Rb2SrF2I2 (space group I4/mmm) by SevenNet-0 (machine-learned potential) → lowest optical phonon at the zone centre (negative if imaginary) 16.95 cm⁻¹
BaPtSi₃ (space group I4mm, tetragonal), under biaxial strain of -3% in the (001) plane by GGA-PBEsol → lowest optical phonon at the zone centre (negative if imaginary) 122.0 cm⁻¹
Sc₃Au₂Ag (space group P4/mmm, tetragonal) by MACE-MPA-0 (machine-learned potential) → lowest optical phonon at the zone centre (negative if imaginary) 47.10 cm⁻¹
ordered YTe₀.₅S₀.₅ (space group P6₃/mmc, hexagonal) by BEEF-vdW → lowest optical phonon at the zone centre (negative if imaginary) 74.16 cm⁻¹
Cs2U2O7 (space group C2/m) by GGA-PBEsol → lowest optical phonon at the zone centre (negative if imaginary) 39.50 cm⁻¹, mean electronic relative permittivity 4.071, long-wavelength refractive index (mean over directions) 2.018
WMn₂AlB₄ (space group Pmmm, orthorhombic) by HSE06 hybrid DFT (remark: doubtful) → lowest optical phonon at the zone centre (negative if imaginary) 118.5 cm⁻¹
PdIn₂Br₄Cl₂ (space group I4/mmm, tetragonal) by PET-OMAD-S (machine-learned potential) → lowest optical phonon at the zone centre (negative if imaginary) -38.24 cm⁻¹
PtPd₂Tl (space group P4/mmm, tetragonal) by optB88-vdW → lowest optical phonon at the zone centre (negative if imaginary) 85.19 cm⁻¹
Ni3Cu2Zn3 (space group Immm) by PET-OMat-S (machine-learned potential) → lowest optical phonon at the zone centre (negative if imaginary) -47.55 cm⁻¹
CdSbI (space group P2₁/m, monoclinic) by r2SCAN+D3(BJ) (remark: doubtful) → lowest optical phonon at the zone centre (negative if imaginary) 15.18 cm⁻¹
EuPtAl₂ (space group R-3m, rhombohedral) by r2SCAN meta-GGA → lowest optical phonon at the zone centre (negative if imaginary) 70.50 cm⁻¹
ordered Sc₂Ta₀.₅Nb₀.₅Co₃ (space group I4/mmm, tetragonal) by SevenNet-0 (machine-learned potential) → lowest optical phonon at the zone centre (negative if imaginary) -33.15 cm⁻¹
V₆SnPb (space group Pm-3, cubic) by GGA-PBEsol → lowest optical phonon at the zone centre (negative if imaginary) 78.38 cm⁻¹
Ru₄CoPtAl₆ (space group P4/mmm, tetragonal) by PET-OMat-S (machine-learned potential) → lowest optical phonon at the zone centre (negative if imaginary) 61.48 cm⁻¹
Ag₂Tl (space group Cmcm, orthorhombic) by GGA-PBEsol → lowest optical phonon at the zone centre (negative if imaginary) 52.22 cm⁻¹
Sr₂ZrNbO₆ (space group I4/m, tetragonal) by SevenNet-0 (machine-learned potential) → lowest optical phonon at the zone centre (negative if imaginary) -51.25 cm⁻¹
Mo2TiSiC4 (space group P3m1) by GGA-PBEsol → lowest optical phonon at the zone centre (negative if imaginary) 67.82 cm⁻¹
half-Heusler MgCuSb (space group F-43m), -1.5% biaxial strain in the (001) plane by r2SCAN meta-GGA → lowest optical phonon at the zone centre (negative if imaginary) 164.8 cm⁻¹
CsLuCdS₃ (space group Cmcm, orthorhombic) by MACE-MPA-0 (machine-learned potential) → lowest optical phonon at the zone centre (negative if imaginary) 32.49 cm⁻¹
Ta2W3Ru4 (space group P-3m1) by PET-OMat-S (machine-learned potential) → lowest optical phonon at the zone centre (negative if imaginary) 72.67 cm⁻¹
Cd₆SSeTe₄ (space group P-3m1, trigonal) by MACE-MPA-0 (machine-learned potential) → lowest optical phonon at the zone centre (negative if imaginary) -68.94 cm⁻¹
TaTi₂ (space group Fd-3m, cubic) by GGA-PBEsol → lowest optical phonon at the zone centre (negative if imaginary) -52.17 cm⁻¹
C₇H₁₀O₅ (space group P2₁, monoclinic), pressure: 1 GPa by r2SCAN+D3(BJ) → lowest optical phonon at the zone centre (negative if imaginary) 56.86 cm⁻¹
YPdMn (space group Pmma, orthorhombic) by r2SCAN meta-GGA (remark: not the ground state; doubtful) → lowest optical phonon at the zone centre (negative if imaginary) 71.89 cm⁻¹